Simulation summary

hexagonal indium monophosphide [P6_3/mmc, No. 194]; WC; average DOS within approximately ±0.4 eV of the Fermi level 0.377 states/eV per atom
trigonal Sr3Ag2Sn2P4 [P-3m1, No. 164], on the lattice of Sr3Ag2Zn2P4; AM05; average DOS within approximately ±0.4 eV of the Fermi level 0.193 states/eV per atom
trigonal Pt3MoSe2Te6 [P3m1, No. 156]; SCAN; average DOS within approximately ±0.4 eV of the Fermi level 0.446 states/eV per atom
monoclinic Au3Sn6BiSb2 [C2/m, No. 12], +1.5% uniaxial strain along [001], other dimensions held; PBEsol; average DOS within approximately ±0.4 eV of the Fermi level 0.481 states/eV per atom
monoclinic CrCo2 [C2/m, No. 12], on the lattice of CrRh2; HSE06; average DOS within approximately ±0.4 eV of the Fermi level 0.382 states/eV per atom; spin polarization ratio near the Fermi energy -13.92 %; max. atomic spin moment ms 3.838 μB
ZrTaV2Ge2 [P4mm]; WC; average DOS within approximately ±0.4 eV of the Fermi level 0.512 states/eV per atom
tetragonal Ti8NbVCo2 [I4/mmm, No. 139], +2% biaxial strain in the (001) plane; HSEsol+SOC; average DOS within approximately ±0.4 eV of the Fermi level 1.126 states/eV per atom
SrCaY2Au4Zn4 [C2/m], -2.4% biaxial strain in the (001) plane; HSE06 (remark: doubtful: the average over energy may be far from the value at the Fermi level itself, and can even change the other way); average DOS within approximately ±0.4 eV of the Fermi level 0.515 states/eV per atom
Ag3Bi [Pmmn]; LDA (VWN); average DOS within approximately ±0.4 eV of the Fermi level 0.336 states/eV per atom
TlBi [P4/mmm]; r2SCAN-L; average DOS within approximately ±0.4 eV of the Fermi level 0.524 states/eV per atom
tetragonal Fe2AlGe [P4/mmm, No. 123]; OFR2; average DOS within approximately ±0.4 eV of the Fermi level 0.860 states/eV per atom; spin polarization ratio near the Fermi energy -17.67 %; max. atomic spin moment ms 0.137 μB; energy relative to the composition-weighted average of FeAl and FeGe in their Pm-3m forms -65.64 meV per atom
SnC7Si4 [P1]; WC; average DOS within approximately ±0.4 eV of the Fermi level 0.120 states/eV per atom